DFT-r2SCAN run on Ba3MoO6 (P21/c) finished: calculated E_gap = 2.56 eV
r2SCAN+rVV10 run on La5Te4I (I4/m) finished: net magnetic moment μ = 0.00 μB per atom
DFT-r2SCAN run on MgZr6Sn (P-6m2), dilute Ti impurity finished: enthalpy of dissolution per Ti atom = 0.12 eV, titanium solution energy E_sol at saturation = 0.12 eV, ΔV per Ti atom = -1.5 Å^3
r2SCAN+rVV10 run on CdZn3Te4 (P-4m2) finished: rigidity modulus = 21 GPa, Young's modulus (Y) = 56 GPa
r2SCAN+rVV10 run on CdZn2Se3 (Cmc21), (110) slab finished: surface energy γ = 0.48 J m⁻²
r2SCANh run on Ba16Cu15InO24 (Cm) finished: formation energy = -1.84 eV atom⁻¹
DFT-r2SCAN run on Zr2Si (I4/mcm) finished: equilibrium crystal shape (ECS) elongation = 1, degree of flatness of the equilibrium particle shape = 1.056, area-weighted mean surface energy from the Wulff construction = 2.10 J m⁻², E_f of a 5 nm nanoparticle = -0.509 eV atom⁻¹, sphericity of the equilibrium crystal shape = 0.96
DFT-r2SCAN run on Sr2MgGe2O7 melilite finished: average volume per atom = 14.8 A^3/atom